DFT results

Formula	Symmetry	Case	Method	Remark	Result
MoC	P-6m2	La migration by the vacancy mechanism, on Mo's site, paired with a vacancy of Mo	optB86b-vdW on r2SCAN geometries	not checked against measurements; the host rearranges differently round the pair and the lone vacancy	vacancy–solute binding energy, positive for attraction 2.80 eV
Al(iPr-amd)(CH3)2 fragment adsorbed on Al-terminated NiAl(100)	-	iPr-amd: N,N'-diisopropylacetamidinate	rev-vdW-DF2	some starts fell apart, so it may be short-lived	shortest bond from adsorbate Al to surface Al 2.64 Å; smallest bond length between C of the adsorbate and Al of the surface 2.12 Å; smallest bond length between N of the adsorbate and Al of the surface 2.01 Å; longest aluminum-carbon bond length in the adsorbate 2.18 Å; r_max(C–C), adsorbate-internal bonds 1.54 Å; longest carbon-nitrogen bond length in the adsorbate 1.54 Å
β-PbF2(111) slab	-	reaction Pb(CO)* + 2 F* → Pb vacancy + PbF2(CO)(g) at a top Pb atom (originally bonded to 7 F), 1.35 nm² cell	RPBE//r2SCAN+rVV10	not checked against measurements; a state may be metastable; the vacancy's form may be peculiar to r2SCAN+rVV10	desorption energy (E_des) of the etch product 0.27 eV
amorphous indium gallium zinc oxide with an atomic ratio of In:Ga:Zn = 2:3:1	-	O atom (neighbours In at 2.08 Å (which has 5 O), In at 2.08 Å (6 O), Zn at 2.15 Å (5 O), In at 2.50 Å (5 O); 3.76 Å from the defect) at an O vacancy (charge 0; the missing O was bonded to 3 In and 1 Ga; nearest metals In at 1.7 Å, In at 2.3 Å, Ga at 2.5 Å, Ga at 2.8 Å and In at 2.8 Å)	r2SCAN with half a core hole	such values missed their lab check; a learned potential made the glass	O K-edge absorption onset shift relative to the same atom without the defect -1.27 eV; O K-edge XAS spectral centroid relative to that of the same atom in the absence of the defect -0.44 eV
dissociation of adsorbed CH3C(N)NC into adsorbed CH2C(N)NC and H on the Al/Ru-terminated RuAl(110) surface	-	-	RPBE//rev-vdW-DF2	not checked against measurements	reaction energy for separately adsorbed reactants and products 0.42 eV
wurtzite AlN	P63mc	vacancy-S pair (V_Al–S_N), charge +1, spin 3/2, about Cs symmetry, nucleus: N with 4 Al at 1.89 Å, 2.87 Å from the atom with the most spin, mean of 2 alike	r2SCAN on HSE06 geometries	the ground state is unsure	¹⁴N quadrupole coupling constant e²qQ/h 0.15 MHz; net unpaired spin inside the atomic Voronoi polyhedron 0.044 electrons
3C-SiC	F-43m	Al on Si's site next to C on Si's site, 3C polytype, charge 0, spin 1/2, about Cs symmetry, nucleus: Al with 4 C at 1.95 to 2.19 Å, part of the defect, 2.19 Å from the atom with the most spin	DD-PBE0 on HSE06 geometries	-	²⁷Al C_Q 16.7 MHz; net unpaired spin inside the atomic Voronoi polyhedron 0.051 electrons
heavily doped ZnSe (F-43m) with 1.56% substitution of Se by Br ([Br] = 3.4×10²⁰ cm⁻³)	-	periodic array of neutral dopants, at the undoped r2SCAN lattice, no spin-orbit coupling	TASK on r2SCAN geometries	not checked against measurements	electron Fermi energy (E_F − E_c) with the donors replaced by host atoms and their electrons compensated by jellium 0.770 eV
Ni3Si	Pm-3m	Zn migration by the vacancy mechanism, on Ni's site, paired with a vacancy of Ni	RPBE on r2SCAN geometries	not checked against measurements	vacancy–solute binding energy, positive for attraction 0.15 eV
Zn2SnO4 (P4122) with Ga/(Ga+Zn) = 3.12% (7.7×10²⁰ cm⁻³)	-	periodic array of neutral dopants, site beside 6 O, at the undoped r2SCAN lattice, site symmetry 2, no spin-orbit coupling	TASK on r2SCAN geometries	not checked against measurements; another form is close in energy, and other methods may prefer it	electron Fermi energy (E_F − E_c) with the donors replaced by host atoms and their electrons compensated by jellium 0.893 eV
cristobalite-like GeSe2	I-42d	interstitial Au	HSE	a lower state may be missing; spin-orbit coupling matters here, and is left out; less sure for a partly filled d or f shell; the host's gap may be too narrow; this method missed its lab check	charge-state transition level (1+/0) referenced to the VBM 2.08 eV; charge-state transition level (1+/0) under the CBM 0.37 eV
the second intermediate in the aqueous cleavage of the Si-N bond of SiF2-NH in the ring SiF2NH(SiH2NH)3 (a cluster model of silicon nitride) by F⁻	-	3 further explicit waters, etchant at 1 mol/L, associative path; at this point: adduct	B3LYP-D4/C-PCM	-	distance between the central Si and the leaving N 1.714 Å; length of the new Si-O bond 1.665 Å; bond angle between the newly attached and departing groups 128 deg